We ran RPBE//r2SCAN+rVV10 on the etch step (*O)3Si(OH) + HF(g) + H2O(g) → (*O)2SiF(OH) + *OH + H2O(g) (HF breaking the Si-O back bond, with H2O as the proton's relay) on hydroxylated (101) surface of α-cristobalite SiO2 with 4.9 single silanol groups nm⁻² (lateral cell area of 1.63 nm²) (remark: r2SCAN+rVV10 missed its lab check on barriers) and found that its activation barrier (from the adsorbed state) is 1.40 eV, its transition-state energy (relative to the separated reactants) is 0.65 eV and its reverse barrier (from the adsorbed products) is 0.24 eV.

When tricarbonyl(trimethylenemethane)ruthenium adsorbed on amorphous HfO2 with 6.7 OH per nm² (1.19 nm² cell, gas at 10 Pa) is calculated with transition-state theory on HSE06-D3(BJ)//r2SCAN+rVV10 (remark: not checked against measurements; one patch of a glass that a learned potential made), the log10 of the equilibrium fractional coverage by the intact molecule, ignoring reactions (250 °C) is -3.6.

When an O atom (bonded to 3 In and 1 Ga; 3.15 Å from the defect) at interstitial H (charge -1; as a hydroxyl; nearest metals Ga at 2.3 Å, In at 2.7 Å, In at 2.7 Å, Zn at 3.1 Å and In at 3.2 Å) in amorphous phase of In-Ga-Zn-O with 3:1:2 cation stoichiometry is calculated with HSE06 on r2SCAN geometries (remark: such values missed their lab check; a learned potential made the glass; metals trap two of the electrons, and in HSE06 such forms are almost never as stable as charge +1; includes a lasting rearrangement of the glass), the quadrupole coupling C_Q of ¹⁷O is 3.90 MHz.

We ran r2SCAN ΔSCF on r2SCAN+rVV10 geometries on an Al atom (in C2H6Al; bonded to 2 C, and to 2 O of the surface) of reacted AlMe3 (split into C2H6Al (on O) and CH3 (on Mo)) on Mo(110), with half a layer of O in threefold hollows (2×1) (coverage 0.89 per nm²) (remark: not checked against measurements; other products may be lower) and found that its core-level Al 2p3/2 binding-energy shift (relative to Al bonded to 3 C in gaseous AlMe3, after adding the adsorbate-free surface's work function) is -1.06 eV, its initial-state part of the Al 2p3/2 shift (relative to Al bonded to 3 C in gaseous AlMe3, after adding the adsorbate-free surface's work function) is 1.00 eV and its final-state (screening) part of the Al 2p3/2 shift (relative to Al bonded to 3 C in gaseous AlMe3, after adding the adsorbate-free surface's work function) is -2.06 eV.

When gaseous (SiCl3)2O (name: hexachlorodisiloxane) is calculated with binary-encounter-Bethe (BEB) theory on Hartree-Fock orbitals with an ωB97M-V threshold, the peak total electron-impact ionization cross section is 22.7 Å².

We ran r2SCAN+rVV10//rev-vdW-DF2 on cyclo[CH2CH2CH2CH2CH2CH] adsorbed on Mo/N-terminated β-Mo2N(001) (remark: the same calculation in rev-vdW-DF2 missed its lab check) and found that its formation energy (against CH4(g) and H2(g)) is 3.85 eV.

We ran r²SCAN on an H atom (neighbours Ga at 1.60 Å (which has 3 O), In at 2.21 Å (5 O); nearest O at 2.56 and 2.66 Å) at an O vacancy holding one H (charge -1; as H on metal; the missing O was bonded to 1 In, 1 Ga and 1 Zn; nearest metals Ga at 2.0 Å, In at 2.1 Å, Zn at 2.4 Å, In at 3.2 Å and Zn at 3.5 Å) in amorphous phase of In-Ga-Zn-O with 1:1:4 cation stoichiometry (remark: such values missed their lab check, which had only other elements; a learned potential made the glass; it may ionize in a larger cell; metals trap two of the electrons, and in HSE06 such forms are almost never as stable as charge +1) and found that its quadrupole coupling C_Q of ²H is 0.061 MHz and its field-gradient asymmetry η is 0.32.

When a Ga atom (with a share of the trapped electrons; neighbours O at 1.91, 1.94, 2.10 and 2.25 Å; nearest metal Ga at 2.96 Å; 1.5 Å from the defect) at an O vacancy (charge 0; the missing O was bonded to 3 Ga; nearest metals Ga at 1.5 Å, Ga at 1.7 Å, Ga at 2.3 Å, Ga at 3.1 Å and Zn at 3.1 Å) in amorphous phase of In-Ga-Zn-O with 1:4:1 cation stoichiometry is calculated with HSE06 ΔSCF on r2SCAN geometries (remark: not checked against measurements; a learned potential made the glass), the core-level Ga 2p binding-energy shift (relative to its element's mean in the defect-free film) is -0.49 eV.

When Ru(CH3C(CH)C(CH2)CH3)(CO)3 adsorbed on Ru/Si-terminated CsCl-type RuSi(110) is calculated with RPBE//rev-vdW-DF2 (remark: the same calculation in rev-vdW-DF2 missed its lab check), the formation energy (against Ru(s), CH4(g), H2O(g) and H2(g)) is 12.92 eV.

We ran r2SCAN with HSE06 band edges on a Cr interstitial (Cr_i) in GaAl7N8 in Cm, no. 8 (alloy with ordered site occupancies) (remark: a lower state may be missing; an unsure finite-size correction; such peaks were too low in GaN) and found that its emission peak if radiative (hole capture at charge +1) is 2.15 eV.

We ran r²SCAN on an O atom (bonded to 2 In and 2 Zn; 2.98 Å from the defect) at an O vacancy holding two H (charge 0; as two H on metals; the missing O was bonded to 1 In and 3 Zn; nearest metals Zn at 1.8 Å, In at 2.1 Å, Zn at 2.1 Å, Zn at 2.6 Å and Zn at 3.5 Å) in amorphous phase of In-Ga-Zn-O with 1:1:2 cation stoichiometry (remark: not checked against measurements; a learned potential made the glass; with the core hole its sign may differ) and found that its initial-state O 1s binding-energy shift (relative to its element's mean in the defect-free film) is 0.01 eV and its initial-state O 1s binding-energy shift (relative to the same atom without the defect) is 0.17 eV.

When a single O2 molecule in an interstitial position in amorphous In2O3 (void-adjacent site where it sits as triplet O2 in charge state 0, neither O bonded to a metal) is calculated with r²SCAN (remark: a learned potential made the glass; not checked against measurements, and a related check on crystals missed; one site in one model), the effective correlation energy U is 0.30 eV.

We ran r2SCAN+rVV10//rev-vdW-DF2 on the reaction Ni(EtCp)2* + H* → Ni(EtCp)* + EtCpH* on Ni/Si-terminated NiSi(111) (EtCpH: 1-ethylcyclopentadiene) (remark: the same calculation in rev-vdW-DF2 missed its lab check; the path may rise further; only an estimate, as no saddle converged) and found that its activation barrier from the separately adsorbed reactants is 1.85 eV.

We ran ωB97X-D3(BJ) on the oxidative addition Co(CO)3(g) + HCl(g) → CoHCl(CO)3(g) (remark: the path may end in a higher isomer of the product) and found that its Cl-H distance (broken bond, in the product) is 3.66 Å, its Cl-H Mayer bond order (broken bond, in the product) is 0.02, its Co-Cl distance (new bond in the product) is 2.21 Å, its Co-Cl Mayer bond order (new bond in the product) is 0.90, its Co-H distance (new bond in the product) is 1.48 Å and its Co-H Mayer bond order (new bond in the product) is 0.80.

We ran DD-r2SCAN on the complex formed by a monovacancy and S on a lattice site (V_Si–S_Si) in c-Si (total magnetic moment 1 μB for q = +1 and 0 μB for q = 0) (remark: the spin is unsure; a lower electronic state was found; other motions may carry the capture; the carrier moves to other atoms on the way, and a lower barrier may exist; such barriers missed their lab check, and real ones can be far lower) and found that its Marcus capture barrier (hole capture at charge 0) is 0.09 eV.

We ran DD-PBE0 on HSE06 geometries on C on Al's site next to a vacancy of Al in α-Al2O3 in R-3c (charge -1, spin 1/2, about C1 symmetry, nucleus: O with 3 Al at 1.77 to 1.86 Å, 3.14 Å from the atom with the most spin) and found that its isotropic ¹⁷O hyperfine coupling a is -3.08 MHz, its axial ¹⁷O hyperfine coupling b (A∥ = a + 2b) is -2.37 MHz, its quadrupole coupling eQVzz/h of ¹⁷O is 2.72 MHz and its net spin on the atom (in its Voronoi cell) is 0.012 electrons.